Calculations on Zn substituting for Pt in B20 PtAl (space group P213) (1 in 16) with BEEF-vdW yield a density of electronic states g(E) within roughly 0.4 eV on either side of the Fermi level of 0.137 states/eV per atom.
With hybrid DFT (HSE06), we obtain for Cr substituting for Ti (11-fold site) in Ti (space group P6/mmm) (1 in 36) a density of electronic states g(E) within roughly 0.4 eV on either side of the Fermi level of 0.675 states/eV per atom.
With SOGGA, we obtain for a platinum atom occupying a rhodium lattice site in SrRhNiGa2 (space group No. 119) (substituted fraction x = 1/5) a density of electronic states g(E) within roughly 0.4 eV on either side of the Fermi level of 0.472 states/eV per atom.
Calculations on a neutral Nb-on-Ta antisite (site 1 of 2) in Ta2NbV3N6 (space group P-6) (36-atom cell) with DFT (r2SCAN) yield a density of electronic states g(E) within roughly 0.4 eV on either side of the Fermi level of 0.246 states/eV per atom.
Calculations on a neutral selenium vacancy (site 2 of 4) in TaPt3Se8 (space group No. 164) (36 atoms per supercell) with OFR2 yield a density of electronic states g(E) within roughly 0.4 eV on either side of the Fermi level of 0.330 states/eV per atom.
With r²SCAN+D3(BJ)-ATM, we obtain for a neutral oxygen interstitial in Hf5S2Se6Te2 (space group No. 156) (45 atoms per supercell) a density of electronic states g(E) within roughly 0.4 eV on either side of the Fermi level of 0.167 states/eV per atom.
Calculations on TaSe2 (space group No. 187) with r²SCAN+rVV10 yield a density of electronic states g(E) within roughly 0.4 eV on either side of the Fermi level of 0.634 states/eV per atom.
With WC, we obtain for a neutral zirconium vacancy (15-fold site) in Zr3InN (space group No. 63) (30 atoms per supercell) a density of electronic states g(E) within roughly 0.4 eV on either side of the Fermi level of 0.672 states/eV per atom.